First-principles data

SiO$_2$-covered Si(001) (model #2), Si atom (bonded to 4 Si at 2.33 to 2.35 Å; 3.1 Å from the defect's centre; 6.5 Å into the Si from the interface) at interstitial H (charge +1; 7.3 Å into the Si from the interface) in a stack; r²SCAN ΔSCF on HSE06 geometries (remark: atoms' shifts narrowly missed their lab check; one small model of the interface; the frozen core made Si's shifts 12% too large in test molecules); Si 2p core-level binding-energy shift ΔE$_B$ from the average peak position inside the pristine silicon 0.36 eV
Ti$_2$N in P4$_2$/mnm, vacancy-assisted Ru migration, Ti-site substitutional–vacancy pair, vacancy also on the Ti site; r2SCAN (remark: not checked against measurements; activation energies built on it missed their lab check); 3D migration barrier 2.78 eV; highest transition-state energy among the impurity hops, referenced to the ground-state impurity–vacancy complex 2.78 eV
amorphous In-Ga-Zn oxide (In:Ga:Zn = 1:3:2), O atom (bonded to 2 Ga and 1 Zn at 1.83 to 2.02 Å) (the lower in coupling of 2 such), defect-free, quenched sample 5; LAK on r²SCAN geometries (remark: such values missed their lab check; a learned potential made the glass); C_Q (e²qQ/h) of ¹⁷O -4.39 MHz
bare Cu2O(111), ordered monolayer of the carboxylic acid C11H5F17O2 (R-COOH → RCOO* + H*, R = 1H,1H,2H,2H-perfluorodecyl, H* on a surface anion), 1.61 molecules per nm², 1 per cell; rev-vdW-DF2 (remark: this kind of calculation missed its lab check; a non-stoichiometric surface may be more stable; protons moved, so the layer isn't quite the equation's product; includes a rearrangement of the surface; the reference surface relaxed to a lower form); molecular layer thickness, taken as the vertical distance from the uncoated surface's top atom to the layer's top atom, H not counted 8.4 Å
a-InGaZnO (In:Ga:Zn = 1:3:6), O atom (bonded to 4 Zn; 2.96 Å from the defect) at an O vacancy holding two H (charge 0; as two H on metals; the missing O was bonded to 1 Ga and 3 Zn; nearest metals Ga at 1.9 Å, Zn at 2.0 Å, Zn at 2.0 Å, Zn at 2.3 Å and Ga at 3.4 Å); LAK on r²SCAN geometries (remark: such values missed their lab check; a learned potential made the glass); C_Q (e²qQ/h) of ¹⁷O -3.06 MHz
Σ17 (410)[001] symmetric tilt grain boundary in fluorite CoSi2; PBEsol (remark: not checked against measurements; may include another fault beside the boundary; a lower structure may exist); GBE (grain boundary energy) 1.146 J/m^2
a-Ga-Zn-O (cation ratio Ga:Zn = 1:5), O atom (bonded to 1 Ga and 2 Zn; 2.90 Å from the defect) at an O vacancy (charge +2; the missing O was bonded to 4 Zn; nearest metals Zn at 1.9 Å, Zn at 2.4 Å, Zn at 2.7 Å, Zn at 2.8 Å and Ga at 3.1 Å); r2SCAN (remark: such values missed their lab check; a learned potential made the glass; includes a lasting rearrangement of the glass); C_Q (e²qQ/h) of ¹⁷O 4.62 MHz; quadrupolar asymmetry parameter η$_Q$ 0.55
the reaction H2O* + I* → HI* + OH* on Al-terminated Al3Ti(110); harmonic transition-state theory on optB88-vdW//rev-vdW-DF2 (remark: the same calculation in rev-vdW-DF2 missed its lab check on barriers); log10(k$_{rev}$/s⁻¹) at 300 °C, per site at unit coverages 11.0
gaseous Mo(C2Me2)(CO)3, name: (2-butyne)tricarbonylmolybdenum; ωB97M-V//ωB97X-D3(BJ) (remark: not checked against measurements); AIE 6.92 eV
clean W(100) surface, one impact of a neutral 8 eV He atom, normal incidence, impact parameters 1.16 and 1.63 Å to two top-layer W atoms, slab at 0 K, depth measured from the topmost host atom, positive inward; r²SCAN molecular dynamics (remark: one trajectory, not a mean); depth of the incident particle at 23.8 fs -0.69 Å; depth of the incident particle at 28.3 fs -1.20 Å; depth of the incident particle at 32.1 fs -1.73 Å; depth of the incident particle at 35.7 fs -2.26 Å; depth of the incident particle at 39.2 fs -2.80 Å; depth of the incident particle at 42.7 fs -3.33 Å
aqueous cleavage of the Si-O bond of Si(OH)3-OAl(OH)3⁻ (a cluster model of a silicate of Al) by HF, with 3 extra explicit water molecules and 1 M etchant, via an associative route; ωB97M-V/SMD//B3LYP-D4 (remark: this method missed its lab check; includes the metal's uptake of water; the metal may hold too few waters; forms with a further bridge, which can be much lower, were left out); reactant-complex free energy at 25 °C, referenced to the free reactants -2.6 kJ/mol; free energy of the Si–F bond-forming transition state TS1 relative to the isolated reactants at 25 °C 43.0 kJ/mol; G(first intermediate, adduct) − G(separated reactants) at 25 °C 37.1 kJ/mol; ΔG‡ of TS2 (2 H transfers) measured from the separated reactants at 25 °C 60.1 kJ/mol; ΔG(IM2) relative to isolated reactants (adduct, T = 25 °C) 17.2 kJ/mol; G(TS3, Si-O breaking) − ΣG(isolated reactants) at 25 °C 21.9 kJ/mol
cleavage of the Si-N bond in Si(NH$_2$)$_3$-NH$_2$ (a Si3N4 model cluster) by aqueous F⁻, with 3 extra explicit water molecules and 1 M etchant, via an associative route; ωB97M-V/SMD//B3LYP-D4 (remark: this method missed its lab check); electronic energy of the entrance-channel complex relative to the separated-reactant asymptote -39.2 kJ/mol; electronic energy change from the separated reactants to the first transition state (forming the Si-F bond) -4.1 kJ/mol; E$_{el}$(INT1, adduct) − E$_{el}$(separated reactants) -27.1 kJ/mol; second-step (H transfer) transition-state electronic energy relative to the reactants at infinite separation -16.9 kJ/mol; electronic energy ΔE of intermediate 2 (adduct) referenced to the free reactants -35.5 kJ/mol; ΔE(TS3, Si–N cleavage) relative to isolated reactants -4.2 kJ/mol